Calculated properties

With GGA-PBEsol, we obtain for orthorhombic Co3Cu5 [Pmm2] a volume per atom of 11.0 A^3/atom.